Simulation summary

PET-OMat-S (machine-learned potential) predicts that MoNi2Ga (P4/mmm) has a formation enthalpy of -0.2 eV per atom.
DFT-PBEsol predicts that In₂Rh (Fddd) has a formation enthalpy of -0.4 eV per atom.
WC gives Mn₂V (Fd3̄m) a formation enthalpy of -0.1 eV per atom.
AM05 predicts that NbTaCN (R3̄m) (remark: doubtful: it includes the strain energy of another functional's geometry) has a formation enthalpy of -1.0 eV per atom.
DFT (r2SCAN) gives Ti3Mo2 (R-3m) a formation enthalpy of -0.1 eV per atom.
DFT (r2SCAN) gives Mg₃BaGe₈O₂₀ (Pm) a formation enthalpy of -2.1 eV per atom.
AM05 gives MoTa₃C₄ (I4/mmm) (remark: doubtful: it includes the strain energy of another functional's geometry) a formation enthalpy of -0.5 eV per atom.
MS-PBEl gives Y3ScGeBiS2 (Pm) (remark: doubtful: it includes the strain energy of another functional's geometry) a formation enthalpy of -1.4 eV per atom.
PBEsol+D3(BJ) predicts that BeCdSnO4 (I-4) (remark: doubtful: it includes the strain energy of another functional's geometry) has a formation enthalpy of -1.7 eV per atom.
DFT (r2SCAN) predicts that Sn₂Rh₃Ba (P6/mmm) has a formation enthalpy of -0.6 eV per atom.
mBEEF predicts that Sn₂Al₃RhLa₃ (P6̄2m) (remark: doubtful: it includes the strain energy of another functional's geometry) has a formation enthalpy of -0.8 eV per atom.
In experiments on Na2O (Fm-3m), the formation enthalpy is -102.9 kcal/mol, or -1.487 eV/atom (298 K). MACE-MPA-0 (machine-learned potential) gives Na₂O (sodium oxide) (P6₃/mmc) (remark: doubtful: it relaxed to a cell whose proportions differ from the given one's by over 8%) a formation enthalpy of -1.2 eV per atom.